crystal  space group  functional  result
KBiGeO₄  P2₁/m  DFT (r2SCAN)  dNN(Ge–O) 1.73 Å; dNN(Bi–O) 2.14 Å; dNN(K–O) 2.63 Å
CaBePH  P3m1  r2SCAN shifted to the HSE06 gap  refractive index at 589 nm (E ⊥ c) 2.97; refractive index at 589 nm for light polarized along c 2.89
Ca₃Zn₂Sb₄  C2/m  r2SCAN+rVV10  average volume per atom 26.5 Å³ per atom
BaPdPt₂Ga₄  R3̄m  DFT (r2SCAN)  interband imaginary permittivity ε″ at 3 eV 7.4; interband imaginary permittivity ε″ at 5 eV 6.5
TaMoMn₄  F4̄3m  DFT (r2SCAN)  density of states at the Fermi level 1.03 per eV per atom
ScCo₆Ge₄Si₂  P6/mmm  DFT (r2SCAN)  enthalpy of formation -0.30 eV per atom
CaMo3O(PO4)3  P21/m  r2SCAN+U  conduction-band effective mass 1.20 m₀
La₃Ga₅O₁₂  Ia3̄d  DFT (r2SCAN)  bulk-to-shear modulus ratio 2.11; speed of sound (longitudinal) 6.47 km s⁻¹; transverse wave speed cT 3.49 km s⁻¹; average speed of sound 3.89 km s⁻¹; ΘD 497 K; κL,min 1.4 W/(m·K)
TiNiGe₂  P4/nmm  DFT (r2SCAN)  dNN(Ni–Ge) 2.37 Å; Ge–Ge nearest-neighbor distance 2.60 Å; dNN(Ti–Ge) 2.70 Å
LiSr₂SiO₄F  P2₁/m  DFT (r2SCAN)  elastic stiffness C46 -2.6 GPa
CsCl-type IrGa  Pm-3m  DFT (r2SCAN)  density of states at the Fermi level with spin-orbit coupling 0.25 per eV per atom
K₃LiRhO₄  C2/c  DFT (r2SCAN)  effective mass of holes at 19° to the bc-plane normal 7.8 m₀; mh* (∥ b) 25 m₀
Zr₂ON₂  Cc  DFT (r2SCAN)  valence-band hole effective mass at an angle of 14° to the reciprocal axis c* 1.4 m₀; hole effective mass mh* at 14° from [100] 2.3 m₀; mh* (∥ b) 2.5 m₀
LaRu₂Sn₂  I4/mmm  DFT (r2SCAN)  average volume per atom 22.3 Å³ per atom
CeRhGe  Pnma  DFT (r2SCAN)  Ce 5d PDOS at EF (states/eV/Ce atom) 0.23; Ce 4f PDOS at EF (states/eV/Ce atom) 0.70; Rh 4d PDOS at EF (states/eV/Rh atom) 0.22; Ge 4s PDOS at EF (states/eV/Ge atom) 0.007; Ge 4p PDOS at EF (states/eV/Ge atom) 0.16
CsHSeO₃  P1̄  DFT (r2SCAN)  calculated band-gap energy 4.73 eV